{"compound": "a-MoO3 with 4.1 OH/nm² (Mo native oxide model)", "system": "reaction C2H5O* → C2H4 + OH* at a full inhibitor layer of ethanol (bound by EtOH + OH* → C2H5O* + H2O; 3.4 per nm²), surface cell area 1.46 nm²", "method": "r2SCAN+rVV10", "remark": "this method missed its lab check on layers' densities and losses; one patch of a glass that a learned potential made", "reaction energy (to the separated products) [eV]": 1.05}
{"compound": "polycrystalline fcc Ir interconnect line with 1 nm of nonconducting liner", "system": "trench twice as deep as wide, 295 K, diffuse walls, grain length a third of the conductor's width", "method": "PBEsol with spin–orbit coupling + a Boltzmann-Landauer line model", "remark": "not checked against measurements; some of the line model's inputs missed their lab checks", "resistance per length (12 nm wide trench) [Ω/μm]": 1150}